At the HISS + transition-state theory with a kT/h prefactor level, a-Al₂O₃/a-In₃GaZn₂O₈ interface with a nearby oxygen vacancy (2.2 Å into the amorphous Al2O3 from interface 1, total charge +2, reaction: H in the O vacancy + H on a nearby anion → the vacancy + H2) (remark: one path at one site in one model; not checked against measurements) shows a log10 k_−1 (k_−1 in s⁻¹, reverse step, ZPE-corrected) at 125 °C of 9.9 and a log10 k_−1 (k_−1 in s⁻¹, reverse step, ZPE-corrected) at 400 °C of 11.4.
At the HSE06 + transition-state theory with a kT/h prefactor level, a-Al₂O₃/a-InGaZn₄O₇ interface with a nearby oxygen vacancy (2.6 Å into the amorphous InGaZn4O7 from interface 2, total charge +2, reaction: H in the O vacancy + H on a nearby anion → the vacancy + H2) (remark: one path at one site in one model; not checked against measurements) shows a log10 k_−1 (k_−1 in s⁻¹, reverse step, ZPE-corrected) at 125 °C of 8.0 and a log10 k_−1 (k_−1 in s⁻¹, reverse step, ZPE-corrected) at 400 °C of 10.2.